We ran BLYP on Co12Al11CdSi6 [P31m] and found that its average DOS within approximately ±0.4 eV of the Fermi level is 0.600 states/eV per atom.

When Fe substituting for Mn (FeMn) in CrMnAs [P4/nmm, no. 129] (1 of 8 replaced) is calculated with HSEsol, the average DOS within approximately ±0.4 eV of the Fermi level is 0.100 states/eV per atom, the spin polarization near the Fermi level is 17.53 %, the net μ$_{spin}$ per cell is 1.021 μ_B and the maximum local spin moment is 4.369 μ_B.

We ran r²SCAN-L on Mg substituting for Mn (MgMn) in theta-manganese mononitride (1 of 16 replaced) and found that its average DOS within approximately ±0.4 eV of the Fermi level is 0.356 states/eV per atom, its spin polarization near the Fermi level is 2.71 %, its net μ$_{spin}$ per cell is 4.266 μ_B and its maximum local spin moment is 3.389 μ_B.

We ran r²SCAN on In substituting for W (InW) in WAlO$_4$ [Cmmm, no. 65] (1 of 4 replaced) (remark: doubtful: a missing or small moment may come from starting with too little spin, or none) and found that its average DOS within approximately ±0.4 eV of the Fermi level is 0.122 states/eV per atom.

We ran optB88-vdW on N substituting for O (next to 2 Cu) in Ba2CuO3 [Immm] (16.7% N) and found that its average DOS within approximately ±0.4 eV of the Fermi level is 0.327 states/eV per atom.

We ran r²SCAN on Ba substituting for La (BaLa) (12-fold site) in La$_2$Sn$_5$ [P2/m, no. 10] (1 of 8 replaced) and found that its average DOS within approximately ±0.4 eV of the Fermi level is 0.470 states/eV per atom.

We ran HSE on AgCrTeF$_2$ [P2/m, no. 10] and found that its average DOS within approximately ±0.4 eV of the Fermi level is 0.140 states/eV per atom, its spin polarization near the Fermi level is 42.24 % and its maximum local spin moment is 2.993 μ_B.

When neutral antisite Pd on the In sublattice (PdIn) in Mg$_3$Rh$_2$PdIn$_3$ [P$\bar{6}$2m, no. 189] (calculated in a cell of 27 atoms) is calculated with GGA-PBEsol, the average DOS within approximately ±0.4 eV of the Fermi level is 0.467 states/eV per atom.

We ran GGA-PBEsol on Sr$_2$FeAlO$_6$ [P4/mmm, no. 123] (remark: doubtful) and found that its average DOS within approximately ±0.4 eV of the Fermi level is 0.333 states/eV per atom and its spin polarization near the Fermi level is -8.34 %.

When Cu substituting for Rh (CuRh) in RhPd$_6$Ni [P4/mmm, no. 123] (1 of 4 replaced) is calculated with optPBE-vdW, the average DOS within approximately ±0.4 eV of the Fermi level is 1.586 states/eV per atom, the spin polarization near the Fermi level is -21.97 %, the net μ$_{spin}$ per cell is 10.81 μ_B and the maximum local spin moment is 0.862 μ_B.

When the neutral Ag vacancy (VAg) (4-fold site) in La$_2$Ag$_3$Zn$_4$In [P$\bar{4}$m2, no. 115] (calculated in a cell of 30 atoms) is calculated with HSE, the average DOS within approximately ±0.4 eV of the Fermi level is 0.580 states/eV per atom.

When neutral interstitial La ($\mathrm{La_{i}}$) in La$_6$GeBi$_2$Te$_3$ [C2/m, no. 12] (calculated in a cell of 36 atoms) is calculated with GGA-PBEsol, the average DOS within approximately ±0.4 eV of the Fermi level is 0.489 states/eV per atom.

When K substituting for Sr in Ba5Sr2Ca5 [C2/m] (1 in 6) is calculated with HSE, the average DOS within approximately ±0.4 eV of the Fermi level is 1.226 states/eV per atom.

We ran TM on Mg$_8$Au$_3$Sn$_2$ [Cmmm, no. 65] and found that its average DOS within approximately ±0.4 eV of the Fermi level is 0.310 states/eV per atom.

We ran r²SCAN on neutral F at an interstitial site ($\mathrm{F_{i}}$) in SnSi$_7$ [P2$_1$/m, no. 11] (calculated in a cell of 32 atoms) and found that its average DOS within approximately ±0.4 eV of the Fermi level is 0.063 states/eV per atom.

We ran TM on neutral antisite Te on the Bi sublattice (TeBi) in BiTeS$_2$O [P4/nmm, no. 129] (calculated in a cell of 40 atoms) and found that its average DOS within approximately ±0.4 eV of the Fermi level is 0.183 states/eV per atom.